Simulation summary

tetragonal LaTi₂Ir₂ [I4/mmm, no. 139]; r²SCAN; resistivity from phonons at 300 K (in the basal plane) 39.74 μΩ cm; resistivity from phonons at 300 K (along c) 68.05 μΩ cm; electron-phonon coupling constant λ 0.469; electrons' mean free path at 300 K 3.294 nm
tetragonal SrNi₂B₂N [I4/mmm, no. 139]; r²SCAN; resistivity from phonons at 300 K (in the basal plane) 40.09 μΩ cm; resistivity from phonons at 300 K (along c) 49.03 μΩ cm; electron-phonon coupling constant λ 1.034; electrons' mean free path at 300 K 3.642 nm
tetragonal WRhCu₂ [P4/mmm, no. 123]; r²SCAN; resistivity from phonons at 300 K (in the basal plane) 32.48 μΩ cm; resistivity from phonons at 300 K (along c) 76.99 μΩ cm; electron-phonon coupling constant λ 0.877; electrons' mean free path at 300 K 1.968 nm
trigonal Nb₆CN₂ [P312, no. 149]; r²SCAN; resistivity from phonons at 300 K (in the basal plane) 26.45 μΩ cm; resistivity from phonons at 300 K (along c) 20.64 μΩ cm; electron-phonon coupling constant λ 0.317; electrons' mean free path at 300 K 7.484 nm
tetragonal Ti₂ZnGe [I4/mmm, no. 139]; r²SCAN; resistivity from phonons at 300 K (in the basal plane) 18.41 μΩ cm; resistivity from phonons at 300 K (along c) 36.81 μΩ cm; electron-phonon coupling constant λ 0.361; electrons' mean free path at 300 K 5.968 nm
NiMgGe [P4/nmm]; r²SCAN; resistivity from phonons at 300 K (in the basal plane) 16.40 μΩ cm; resistivity from phonons at 300 K (along c) 19.55 μΩ cm; electron-phonon coupling constant λ 0.474; electrons' mean free path at 300 K 5.894 nm
hexagonal BaIn₅ [P6/mmm, no. 191]; r²SCAN; resistivity from phonons at 300 K (in the basal plane) 32.13 μΩ cm; resistivity from phonons at 300 K (along c) 133.2 μΩ cm; electron-phonon coupling constant λ 1.163; electrons' mean free path at 300 K 3.601 nm
rhombohedral Y₂MoAl₃ [R3̄m, no. 166], on the lattice of Sc2MoAl3; GGA-PBEsol; resistivity from phonons at 300 K (in the basal plane) 46.74 μΩ cm; resistivity from phonons at 300 K (along c) 50.29 μΩ cm; electron-phonon coupling constant λ 0.517; electrons' mean free path at 300 K 3.885 nm